DFT results

[r2SCAN] amorphous InGaZnO4 of low density (4.75 g/cm³), O atom (bonded to 1 In, 1 Ga and 1 Zn; 2.49 Å from the defect) at interstitial H (charge -1; as H on metal; nearest metals Ga at 1.7 Å, In at 2.0 Å, In at 2.4 Å, In at 3.2 Å and Ga at 3.4 Å) (remark: not checked against measurements; a learned potential made the glass; usually not the lowest form at this charge; without the cell's charged background, about 0.2 eV higher per unit of positive charge; with the core hole its sign may differ): initial-state O 1s binding energy relative to the average for oxygen in the defect-free film = -0.35 eV, defect-induced initial-state shift in the O 1s binding energy of the same atom = -0.56 eV
[r2SCAN] amorphous InGaZnO_x (In/Ga/Zn molar ratio 4/2/3), O atom (bonded to 2 In and 1 Ga; 2.62 Å from the defect) at an O vacancy holding two H (charge +2; as one H on metal and a hydroxyl; the missing O was bonded to 3 In; nearest metals In at 2.1 Å, In at 2.5 Å, Zn at 2.8 Å, In at 2.9 Å and Zn at 3.4 Å) (remark: not checked against measurements; a learned potential made the glass; without the cell's charged background, about 0.2 eV higher per unit of positive charge; with the core hole its sign may differ): initial-state O 1s binding energy relative to the average for oxygen in the defect-free film = -0.48 eV, defect-induced initial-state shift in the O 1s binding energy of the same atom = 0.01 eV